transition-state theory on optB88-vdW//r2SCAN+rVV10 predicts that butanethiol adsorbed on Si₀.₅Ge₀.₅(100)-(2×1):H (1 H per dimer atom) (1.22 nm² supercell, gas pressure 10 Pa) (remark: not checked against measurements; one random arrangement of the alloy) has a log10 of the equilibrium fractional coverage of the molecular (non-dissociated) precursor state at 250 °C, ignoring its reactions of -8.4.